First-principles data

Compound; Space group; System; Method; Remark; Result
Al1 Pd1 Zr2; -; (110)-cut slab, approximately 11 Å thick, with Si on the outermost Al sites; HISS; -; DOS near EF (about ±0.2 eV) 0.556 states/eV per atom
Au3 Hf2 Pd1(1 1 0); P4mm; 4.9 Å thin film; HISS; -; DOS near EF (about ±0.2 eV) 0.538 states/eV per atom
Ag1 Au1 Ca1 In1(1 1 0); F-43m; 4.9 Å thin film; r2SCAN; -; DOS near EF (about ±0.2 eV) 0.500 states/eV per atom
Pt2 Ti1 Zn2(1 0 0); C2/m; 9.2 Å thin film; r2SCAN; -; DOS near EF (about ±0.2 eV) 0.658 states/eV per atom
NbSiSe; P4/nmm; -; rVV10; -; "DOS near EF (about ±0.2 eV) 0.454 states/eV per atom; modulus of rigidity (Hill average) 35.56 GPa; Young's modulus E in the Hill approximation 89.94 GPa; elastic tensor component C11 213.1 GPa; elastic tensor component C12 53.13 GPa; elastic tensor component C13 27.25 GPa"
IrPd3As8; R-3; (0001) surface, 3.5 Å film; r²SCAN+SOC; -; DOS near EF (about ±0.2 eV) 0.458 states/eV per atom
Ge3 Se4; C2/m; -; MGGAC; -; DOS near EF (about ±0.2 eV) 0.334 states/eV per atom
Al1 V3(1 1 0); P4/mmm; 8.6 Å thin film; r2SCAN; -; DOS near EF (about ±0.2 eV) 1.003 states/eV per atom
Al2 Pd1 Ti3; -; (100)-cut slab, approximately 10 Å in thickness, {110}-oriented in the parent tetragonal frame, gallium in place of the outermost aluminum; r2SCAN; doubtful; "DOS near EF (about ±0.2 eV) 0.692 states/eV per atom; spin polarisation of the electronic states near the Fermi level 11.70 %; largest on-site spin moment 1.121 Bohr magnetons"
Cd4 Fe1 O1 Se4(1 0 0); I-4; 18.1 Å thin film; r2SCAN; doubtful; DOS near EF (about ±0.2 eV) 0.124 states/eV per atom
Sc5Ir4Pd; P4/mmm; (110) surface, 4.5 Å film; BEEF-vdW; doubtful; DOS near EF (about ±0.2 eV) 0.618 states/eV per atom
C1 Ge4; C2/m; -; r2SCAN; -; "DOS near EF (about ±0.2 eV) 0.046 states/eV per atom; modulus of rigidity (Hill average) 73.90 GPa; Young's modulus E in the Hill approximation 176.4 GPa; νH 0.193; empirical Vickers hardness estimate 11.16 GPa; speed of sound (longitudinal, polycrystalline) 5.903 km/s"
Al5 Sc2 Zr1(1 0 0); I4/mmm; 8.2 Å thin film; r²SCAN+D3(BJ)-ATM+SOC; -; DOS near EF (about ±0.2 eV) 0.483 states/eV per atom
Co5 Cu1 Ga4; P4/mmm; -; PBEsol; -; "DOS near EF (about ±0.2 eV) 0.714 states/eV per atom; spin polarisation of the electronic states near the Fermi level -34.16 %; largest on-site spin moment 0.368 Bohr magnetons"
FeCo5Ni12; Cmmm; (010) surface, 10.5 Å film; PBEsol; -; "DOS near EF (about ±0.2 eV) 1.072 states/eV per atom; spin polarisation of the electronic states near the Fermi level -73.52 %; largest on-site spin moment 2.655 Bohr magnetons"
PtSeTe; C2/m; (010) surface, 4.0 Å film; mBEEF; -; DOS near EF (about ±0.2 eV) 0.424 states/eV per atom
Au1 Pd4 W1(1 1 0); Pmmm; 9.1 Å thin film; MS-PBEl; -; DOS near EF (about ±0.2 eV) 0.599 states/eV per atom
Ba1 Pt1 Zn3(1 0 0); I4mm; 4.4 Å thin film; HSE06; doubtful: the cells may differ in a second way, such as a distortion that only some of them made, so their differences needn't come from the stated change; DOS near EF (about ±0.2 eV) 0.451 states/eV per atom
Co3 Ta1(1 0 0); I4/mmm; 5.4 Å thin film; HISS; doubtful: the cells may be in different spin or electronic states, so their differences needn't come from the stated change; "DOS near EF (about ±0.2 eV) 0.196 states/eV per atom; spin polarisation of the electronic states near the Fermi level 10.23 %; largest on-site spin moment 1.981 Bohr magnetons"
NpFe2Ge2; I4/mmm; -; PBEsol+SOC; doubtful: the run may have ended in a false, metastable or unconverged electronic or spin state; "DOS near EF (about ±0.2 eV) 1.913 states/eV per atom; largest on-site spin moment 0.021 Bohr magnetons"
Ag8 Y1(1 0 0); I4/mmm; 8.8 Å thin film; SCAN+rVV10; doubtful; DOS near EF (about ±0.2 eV) 0.460 states/eV per atom
Hf3 N4 Sc2; P-3m1; -; r²SCAN+SOC; -; DOS near EF (about ±0.2 eV) 0.300 states/eV per atom
Al3 Au1 Pt2 Zr3(10-10); P-62m; 11.8 Å thin film; PBEsol; -; DOS near EF (about ±0.2 eV) 0.611 states/eV per atom
Al2 Mo3 Ti3(10-10); R32; 8.1 Å thin film; HSE06; -; DOS near EF (about ±0.2 eV) 0.590 states/eV per atom
LaAg5Zn7; C2; (100) surface, 9.1 Å film; r2SCAN; -; DOS near EF (about ±0.2 eV) 0.367 states/eV per atom
Mo3 N2; R-3m; -; r²SCAN+rVV10; -; DOS near EF (about ±0.2 eV) 0.512 states/eV per atom
PdAg2; Pnma; (001) surface, 13.6 Å film; PBEsol; -; DOS near EF (about ±0.2 eV) 0.350 states/eV per atom
Al1 Au6 La2(11-20); P-3m1; 12.5 Å thin film; PBEsol; -; DOS near EF (about ±0.2 eV) 0.452 states/eV per atom
Au6 Mg1 Zn5(0 0 1); Immm; 6.6 Å thin film; r2SCAN; -; DOS near EF (about ±0.2 eV) 0.377 states/eV per atom
In2 La1 Ni9(1 0 0); P4/mbm; 4.1 Å thin film; optPBE-vdW; -; "DOS near EF (about ±0.2 eV) 1.189 states/eV per atom; spin polarisation of the electronic states near the Fermi level -43.13 %; largest on-site spin moment 0.437 Bohr magnetons"
Ge1 Pt1 Zr2; -; (010)-cut slab, thickness: approx. 8 Å, indexing: ordered cell, substitution: Ag for outermost Pt; HISS; -; DOS near EF (about ±0.2 eV) 0.697 states/eV per atom
Ni3GeSe4; I-42m; (100) surface, 5.4 Å film; HSE06; -; DOS near EF (about ±0.2 eV) 0.415 states/eV per atom